ZrMoSi<sub>4</sub>C<sub>6</sub> in Pmm2 by HSE12s => density of states within about 0.4 eV of the Fermi level 0.135 states/eV per atom
RuNi<sub>3</sub>Si<sub>8</sub> in Pm-3m, +0.8% equibiaxial strain in (001) by MS-B86bl => density of states within about 0.4 eV of the Fermi level 0.228 states/eV per atom
BaSrF2 in C2/m by r²SCAN+SOC => density of states within about 0.4 eV of the Fermi level 0.326 states/eV per atom
V4TiO8 in C2/m by DFT-PBEsol (remark: not the ground state) => density of states within about 0.4 eV of the Fermi level 0.665 states/eV per atom, spin polarisation near the Fermi level 61.48 %, largest spin moment on one atom 1.380 μB
IrRhPt<sub>10</sub> in C2/m, +4.5% equibiaxial strain in (001) by v2-sregTM => density of states within about 0.4 eV of the Fermi level 1.519 states/eV per atom
NiZnAl<sub>4</sub> in I4<sub>1</sub>/amd by HISS => density of states within about 0.4 eV of the Fermi level 0.245 states/eV per atom
Nb<sub>2</sub>Rh<sub>4</sub>ZnHg in Cmmm by DFT-HSE06 => density of states within about 0.4 eV of the Fermi level 0.318 states/eV per atom, highest zone-centre vibration of the computed cell 234.9 cm⁻¹
Sr<sub>2</sub>Pt<sub>2</sub>Ga in C2/m by DFT-PBEsol => density of states within about 0.4 eV of the Fermi level 0.462 states/eV per atom, highest zone-centre vibration of the computed cell 209.2 cm⁻¹
Ti6MoAlC4 in P-6m2 by DFT-HSE06 => density of states within about 0.4 eV of the Fermi level 0.361 states/eV per atom
CaAu<sub>2</sub>Si<sub>2</sub> in Fmmm by TM => density of states within about 0.4 eV of the Fermi level 0.288 states/eV per atom
CsBiN in C2/m by TM => density of states within about 0.4 eV of the Fermi level 0.592 states/eV per atom
Sn7Ge in Cm by DFT-PBEsol => density of states within about 0.4 eV of the Fermi level 0.134 states/eV per atom, energy of mixing from Ge and Sn in the P63/mmc structure 23.02 meV/atom